DFT results

Crystal; Space group; System; Theory; Remark; Result
gaseous Mo(NtBu)F2⁻; -; doublet, anion of: (tert-butylimido)difluoromolybdenum; ωB97X-D3(BJ); -; "Mo-N distance 1.721 Å; Mo-F distance (center to ligand) 1.933 Å; F-Mo-F angle 116 degrees; smallest F-Mo-N angle 122 degrees; largest F-Mo-N angle 123 degrees"
TaBr5(ads) → TaBr4(ads) + Br(ads) on Si-terminated TaSi2(10-12); -; -; rev-vdW-DF2; -; "Ta-Br distance in the transition state (breaking bond) 3.06 Å; magnitude of the transition state's imaginary frequency (rigid slab) 31 cm-1; net Bader charge on the adsorbate in the transition state -0.95 e; zero-point correction to the forward barrier -0.01 eV"
B substituting for Si at the Σ3 (112)[1-10] symmetric tilt grain boundary in fluorite CoSi2; -; GB solute coverage = 0.96 atoms nm⁻²; RPBE; not checked against measurements; segregation energy from the same sort of site in bulk CoSi2 (negative if bound) (most stable site) -0.73 eV
isolated neutral Al–Zn atom pair; -; lowest potential curve found, separated-atom asymptote set to zero; scalar-relativistic r2SCAN; not checked against measurements; "interaction energy (0.5 Å apart) 768.6 eV; interaction energy (0.6 Å apart) 449.0 eV; interaction energy (0.7 Å apart) 269.2 eV; interaction energy (0.8 Å apart) 158.1 eV; interaction energy (0.9 Å apart) 94.97 eV; interaction energy (1 Å apart) 59.30 eV"
quartz (O2Si); P3221; interstitial hydrogen, energetically preferred configuration in each charge state; HSE06; "it may have changed its form; not checked against measurements"; change in formation energy at +2% biaxial strain in the (001) plane (charge -1, Fermi level at the valence band top) -195 meV
AlEt3 adsorbed on bare amorphous InGaZnO4; -; coverage 0.86 per nm², intact; rev-vdW-DF2//r2SCAN+rVV10; "not checked against measurements; one small patch, and a learned potential made the glass; counts from the monomer, though the vapour can be largely dimers; at best metastable, as a reacted form is lower in r2SCAN+rVV10"; adsorption energy (negative if bound) -2.20 eV
CCCHCHCCC adsorbed on the Ru(0001) surface; -; -; optB88-vdW//rev-vdW-DF2; the same calculation in rev-vdW-DF2 missed its lab check; formation energy (against CH4(g) and H2(g)) 8.36 eV
second transition state in the aqueous oxidation of the Si-C bond of Si(OSiH3)3-CH3 (a cluster model of a low-k organosilicate) by H2SO5; -; "3 further explicit waters, etchant at 1 mol/L, its parts already together, multistep oxidation; at this point: C-O forms, Si-C breaks, O-O breaks and H transfer"; B3LYP-D4/C-PCM; -; "Si-C distance (bond to the leaving group) 1.979 Å; magnitude of the imaginary frequency 550 cm-1"